According to HSE06 ΔSCF on r2SCAN+rVV10 geometries, a C atom (in C10H31N5Ta; bonded to 3 H and N; one of 10 alike) of reacted Ta(NMe2)5 (turned into C10H31N5Ta (with H from the slab, on O)) on amorphous SiO2 surface at a coverage of 4.1 OH per nm² (adsorbate coverage of 0.69 per nm²) (remark: its lab check passed, but had no case like this; one small patch, and a learned potential made the glass; the surface is metastable, as it has a lower form; other products may be lower) has a C 1s core-level binding energy (CLBE, from the surface's pre-adsorption vacuum level, aligned to one measured peak) of 290.66 eV.

According to LAK on r2SCAN geometries, a Zn atom (neighbours O at 1.88, 1.96, 2.00 and 2.00 Å; nearest metal In at 3.07 Å; 2.68 Å from the defect) at interstitial H (charge 0; as H on metal; nearest metals Zn at 1.8 Å, Ga at 2.0 Å, Zn at 2.7 Å, In at 3.1 Å and Ga at 3.1 Å) in amorphous phase of InGaZnO4 (270 K/ps quench) (remark: a learned potential made the glass; the structure isn't a minimum in HSE06; this form is never the stable one in HSE06) has a s-projected atomic spin population (PAW sphere) of -0.002 electrons, a l = 1 projected spin population in the atom's PAW augmentation sphere of -0.002 electrons and a l = 2 spin population in the atom's PAW augmentation sphere of 0.001 electrons.

At the DFT-PBEsol level, La4Si4I3 in No. 12 (r²SCAN geometry, b < c < a setting) (remark: without dispersion, so weakly bound layers or chains may lie too far apart) shows a resistivity times electron mean free path (same λ for all states, from the directional mean of the conductivity) of 72.2 ×10⁻¹⁶ Ω m².

At the ωB97M-V without VV10//ωB97X-D3(BJ) level, gaseous GeH3I (name: iodogermane) shows a total dipole moment of 1.67 D.

According to ωB97M-V//r2SCAN+rVV10, the reaction O-H* + Hf(NEt2)4 → O-Hf(NEt2)3* + HNEt2 (first ligand exchange) on monoclinic HfO2(-111) with hydroxyl coverages of 2.3 OH/nm² (terminal) and 2.3 OH/nm² (bridging) (in-plane supercell area 1.31 nm²) (remark: not checked against measurements) has an adsorption energy prior to reaction, negative for binding of -2.15 eV, a reaction energy ΔE, separated reactants → separated products of -2.79 eV, a reaction energy from separated reactants to separated products, best site found of -3.21 eV and a product-complex energy relative to the separated reactants (products adsorbed, not yet desorbed) of -2.38 eV.

At the r2SCAN with spin–orbit coupling level, Laves phase KBi2 (structure optimized with r2SCAN) (remark: without dispersion, so weakly bound layers or chains may lie too far apart) shows a ballistic conductance per unit area across the (001) plane of 0.355 ×10¹⁵ S/m², a ballistic conductance per unit area across the (110) plane of 0.360 ×10¹⁵ S/m² and a ballistic conductance per unit area across the (111) plane of 0.337 ×10¹⁵ S/m².

At the LDA on r2SCAN+rVV10 geometries level, a short-circuited SrRuO3/PbZr0.5Ti0.5O3/SrRuO3 (001) capacitor with a tetragonal P4mm film and RuO2-terminated electrodes (17 cation planes thick, ending in PbO, ordered alloy, cubic perovskite SrRuO3 strained to fit the film, abrupt single-domain model) (remark: the same calculation in HSE06 missed its lab check; sensitive to spin) shows a φBn at the interface where P points from the electrode into the film of 1.49 eV, a conduction-band offset from the electrode Fermi level (P toward the interface) of 0.44 eV, an EF − EV at the interface that the polarisation points away from of 0.86 eV and an EF − EV at the interface that the polarisation points towards of 1.92 eV.

At the r2SCAN+rVV10 level, Rh2 cluster adsorbed on monolayer MoS2 (most stable horizontal arrangement) shows a shortest Rh-Rh bond length in the cluster of 2.89 Å, a shortest bond length to surface S of 2.18 Å, a sum of the Bader charges of the cluster atoms of 0.41 e, a net spin magnetization of the cluster by Hirshfeld partitioning of 1.4 Bohr magnetons and an adhesion energy of the cluster to the support, without cluster relaxation energy (positive = attractive) of 5.04 eV.

At the RPBE//rev-vdW-DF2 level, the elementary step cyclo[CH(O)CH2CH2CHCHCH]* + O* -> cyclo[CH(O)CH2CHCHCHCH]* + OH* on the Ru(10-15) surface shows a transition-state energy relative to the separately adsorbed reactants of 1.47 eV.

At the r2SCAN+rVV10 on r2SCAN geometries level, interstitial Ge in organosilicate glass (SiCOH) with a CH3/Si ratio of 2/3 (q = 0, mean over supercells) (remark: not checked against measurements; the glass is a bond-switching model; an electronic state is unsure) shows an Em (10 Å, from lowest-energy site) of 2.56 eV.

At the r2SCAN+rVV10 level, a bilayer of WSSe (Se-W-S from the bottom) on WSSe (S-W-Se from the bottom) with its upper layer shifted 5/6 of the cell's long diagonal from AbA AcA stacking (sites lettered from the bottom, anions in capitals, AbA BaB is at 1/3) (remark: not checked against measurements) shows an energy relative to AbA BaB stacking of 48.71 meV per unit cell and a vertical separation between the closest atomic planes of neighboring layers of 3.663 Å.

According to scalar-relativistic LDA, an isolated Si⁰–Ge⁰ atom pair (lowest-energy electronic solution found, head-on encounter, energy as ECM) (remark: not checked against measurements) has a r_min(E = 1 eV) of 1.615 Å, a r_min(E = 3 eV) of 1.544 Å, a r_min(E = 10 eV) of 1.390 Å, a r_min(E = 30 eV) of 1.175 Å, a r_min(E = 100 eV) of 0.905 Å and a r_min(E = 300 eV) of 0.691 Å.